{"formula": "YAg5Ga7", "sg": "Imm2", "xc": "r2SCAN", "orbital-resolved DOS at E_F for Y 4d (eV⁻¹ per Y atom)": 0.59, "orbital-resolved DOS at E_F for Ag 4d (eV⁻¹ per Ag atom)": 0.055, "orbital-resolved DOS at E_F for Ga 4s (eV⁻¹ per Ga atom)": 0.082, "orbital-resolved DOS at E_F for Ga 4p (eV⁻¹ per Ga atom)": 0.24}
{"formula": "AlAuV2", "sg": "P4/mmm", "xc": "r2SCAN", "orbital-resolved DOS at E_F for V 3d (eV⁻¹ per V atom)": 0.54, "orbital-resolved DOS at E_F for Au 5d (eV⁻¹ per Au atom)": 0.079, "orbital-resolved DOS at E_F for Al 3p (eV⁻¹ per Al atom)": 0.19}
{"formula": "NiPtRh", "sg": "I4mm", "xc": "r2SCAN", "orbital-resolved DOS at E_F for Ni 3d (eV⁻¹ per Ni atom)": 1.19, "orbital-resolved DOS at E_F for Rh 4d (eV⁻¹ per Rh atom)": 0.92, "orbital-resolved DOS at E_F for Pt 5d (eV⁻¹ per Pt atom)": 0.54}
{"formula": "Au3Ca2Ge4In", "sg": "P-4m2", "xc": "r2SCAN", "orbital-resolved DOS at E_F for Ca 3d (eV⁻¹ per Ca atom)": 0.14, "orbital-resolved DOS at E_F for Au 5d (eV⁻¹ per Au atom)": 0.094, "orbital-resolved DOS at E_F for In 5s (eV⁻¹ per In atom)": 0.029, "orbital-resolved DOS at E_F for In 5p (eV⁻¹ per In atom)": 0.063, "orbital-resolved DOS at E_F for Ge 4s (eV⁻¹ per Ge atom)": 0.052, "orbital-resolved DOS at E_F for Ge 4p (eV⁻¹ per Ge atom)": 0.31}
{"formula": "tetragonal As2BaNi2", "xc": "r2SCAN", "orbital-resolved DOS at E_F for Ba 5d (eV⁻¹ per Ba atom)": 0.53, "orbital-resolved DOS at E_F for Ni 3d (eV⁻¹ per Ni atom)": 0.81, "orbital-resolved DOS at E_F for As 4s (eV⁻¹ per As atom)": 0.029, "orbital-resolved DOS at E_F for As 4p (eV⁻¹ per As atom)": 0.54}
{"formula": "Ga3Rh2Y", "sg": "Cmcm", "xc": "r2SCAN", "orbital-resolved DOS at E_F for Y 4d (eV⁻¹ per Y atom)": 0.49, "orbital-resolved DOS at E_F for Rh 4d (eV⁻¹ per Rh atom)": 0.39, "orbital-resolved DOS at E_F for Ga 4s (eV⁻¹ per Ga atom)": 0.032, "orbital-resolved DOS at E_F for Ga 4p (eV⁻¹ per Ga atom)": 0.23}
{"formula": "FeIr2", "sg": "C2/m", "xc": "r2SCAN", "orbital-resolved DOS at E_F for Fe 3d (eV⁻¹ per Fe atom)": 0.59, "orbital-resolved DOS at E_F for Ir 5d (eV⁻¹ per Ir atom)": 0.79}
{"formula": "AsPSc2", "sg": "P6_3/mmc", "xc": "r2SCAN", "orbital-resolved DOS at E_F for Sc 3d (eV⁻¹ per Sc atom)": 0.17, "orbital-resolved DOS at E_F for As 4s (eV⁻¹ per As atom)": 0.00, "orbital-resolved DOS at E_F for As 4p (eV⁻¹ per As atom)": 0.089, "orbital-resolved DOS at E_F for P 3p (eV⁻¹ per P atom)": 0.050}
{"formula": "SrZnSn2", "sg": "P21/m", "xc": "r2SCAN", "orbital-resolved DOS at E_F for Sr 4d (eV⁻¹ per Sr atom)": 0.19, "orbital-resolved DOS at E_F for Zn 3d (eV⁻¹ per Zn atom)": 0.007, "orbital-resolved DOS at E_F for Sn 5s (eV⁻¹ per Sn atom)": 0.034, "orbital-resolved DOS at E_F for Sn 5p (eV⁻¹ per Sn atom)": 0.28}
{"formula": "GeNi5Sb", "sg": "P4/mmm", "xc": "r2SCAN", "orbital-resolved DOS at E_F for Ni 3d (eV⁻¹ per Ni atom)": 0.49, "orbital-resolved DOS at E_F for Ge 4s (eV⁻¹ per Ge atom)": 0.050, "orbital-resolved DOS at E_F for Ge 4p (eV⁻¹ per Ge atom)": 0.12, "orbital-resolved DOS at E_F for Sb 5s (eV⁻¹ per Sb atom)": 0.024, "orbital-resolved DOS at E_F for Sb 5p (eV⁻¹ per Sb atom)": 0.47}
{"formula": "Ca3Mn4O12Y", "sg": "Pm", "xc": "r2SCAN+U", "orbital-resolved DOS at E_F for Ca 3d (eV⁻¹ per Ca atom)": 0.006, "orbital-resolved DOS at E_F for Y 4d (eV⁻¹ per Y atom)": 0.010, "orbital-resolved DOS at E_F for Mn 3d (eV⁻¹ per Mn atom)": 0.31, "orbital-resolved DOS at E_F for O 2p (eV⁻¹ per O atom)": 0.069}
{"formula": "Ge2S3Sc6Te", "sg": "C2/m", "xc": "r2SCAN", "orbital-resolved DOS at E_F for Sc 3d (eV⁻¹ per Sc atom)": 0.49, "orbital-resolved DOS at E_F for Ge 4s (eV⁻¹ per Ge atom)": 0.002, "orbital-resolved DOS at E_F for Ge 4p (eV⁻¹ per Ge atom)": 0.096, "orbital-resolved DOS at E_F for Te 5s (eV⁻¹ per Te atom)": 0.003, "orbital-resolved DOS at E_F for Te 5p (eV⁻¹ per Te atom)": 0.075, "orbital-resolved DOS at E_F for S 3p (eV⁻¹ per S atom)": 0.040}
{"formula": "Ba3P3Ti", "sg": "Cmce", "xc": "r2SCAN+rVV10", "orbital-resolved DOS at E_F for Ba 5d (eV⁻¹ per Ba atom)": 0.65, "orbital-resolved DOS at E_F for Ti 3d (eV⁻¹ per Ti atom)": 1.05, "orbital-resolved DOS at E_F for P 3p (eV⁻¹ per P atom)": 0.073}
{"formula": "Pt2PuSi2", "sg": "P4/nmm", "xc": "r2SCAN", "orbital-resolved DOS at E_F for Pu 6d (eV⁻¹ per Pu atom)": 0.47, "orbital-resolved DOS at E_F for Pu 5f (eV⁻¹ per Pu atom)": 2.19, "orbital-resolved DOS at E_F for Pt 5d (eV⁻¹ per Pt atom)": 0.29, "orbital-resolved DOS at E_F for Si 3p (eV⁻¹ per Si atom)": 0.27}
{"formula": "Cu3Mg2Pt4", "sg": "C2/m", "xc": "r2SCAN", "orbital-resolved DOS at E_F for Pt 5d (eV⁻¹ per Pt atom)": 0.32, "orbital-resolved DOS at E_F for Cu 3d (eV⁻¹ per Cu atom)": 0.12}
{"formula": "Ni2SnTi", "sg": "P6_3/mmc", "xc": "r2SCAN", "orbital-resolved DOS at E_F for Ni 3d (eV⁻¹ per Ni atom)": 0.70, "orbital-resolved DOS at E_F for Ti 3d (eV⁻¹ per Ti atom)": 1.28, "orbital-resolved DOS at E_F for Sn 5s (eV⁻¹ per Sn atom)": 0.011, "orbital-resolved DOS at E_F for Sn 5p (eV⁻¹ per Sn atom)": 0.36}